Simulation summary

HfSiC<sub>2</sub> (space group R3m, #160)
functional: PET-OMat-S (machine-learned potential)
bulk elastic modulus: 160 GPa